Computed values

DFT (r2SCAN) gives Rb2CaThO4 (P2/m, No. 10) an avg. NN distance at the O site (3 neighbors) of 2.395 angstrom.